Simulation summary

At the r²SCAN level, YCrGe₃ (P6₃/mmc) (ferromagnetic (0001) planes stacked antiferromagnetically) (remark: doubtful: it includes the strain energy of another functional's geometry) shows an energy relative to the ferromagnetic start of 134.6 meV per Cr atom.
At the DFT-LDA level, CrNb3S6 (P6322) (no spin) (remark: doubtful: it includes the strain energy of another functional's geometry) shows an energy relative to the ferromagnetic start of -236.4 meV per Cr atom.
At the PBE+U level, LiCrSi₂O₆ pyroxene (C2/c) (ferromagnetic (001) planes stacked antiferromagnetically) (remark: doubtful: it includes the strain energy of another functional's geometry) shows an energy relative to the ferromagnetic start of 2.14 meV per Cr atom.
At the PBEsol+U level, spinel cadmium chromium sulfide (Fd-3m) (spin-paired calculation) (remark: doubtful: it includes the strain energy of another functional's geometry) shows an energy relative to the ferromagnetic start of 2769 meV per Cr atom.
At the GGA-PBEsol level, NiAs-type chromium antimonide (spin-paired calculation) (remark: doubtful) shows an energy relative to the ferromagnetic start of 268.9 meV per Cr atom.
According to GGA-PBEsol, CrAu₄ (I4/m) (ferromagnetic (101) planes stacked antiferromagnetically) (remark: doubtful: it includes the strain energy of another functional's geometry) has an energy relative to the ferromagnetic start of -10.99 meV per Cr atom.
At the r²SCAN level, spinel cadmium chromite (spin-paired calculation) shows an energy relative to the ferromagnetic start of 2441 meV per Cr atom.
At the AM05 level, MgCr₄O₈ (F-43m) (ferromagnetic (001) planes stacked antiferromagnetically) (remark: doubtful: it includes the strain energy of another functional's geometry) shows an energy relative to the ferromagnetic start of 38.83 meV per Cr atom.
According to GGA-PBE, CrNbN₂ (P-6m2) (ferromagnetic (10-10) planes stacked antiferromagnetically) (remark: doubtful: it includes the strain energy of another functional's geometry) has an energy relative to the ferromagnetic start of -27.79 meV per Cr atom.
At the vdW-DF-C09 level, chromium tantalate (Pmn2₁) (ferromagnetic (001) planes stacked antiferromagnetically) (remark: doubtful: it includes the strain energy of another functional's geometry) shows an energy relative to the ferromagnetic start of -12.99 meV per Cr atom.
According to LDA (VWN), LaCrGe3 (P63/mmc) (no spin) (remark: doubtful: it includes the strain energy of another functional's geometry) has an energy relative to the ferromagnetic start of 29.95 meV per Cr atom.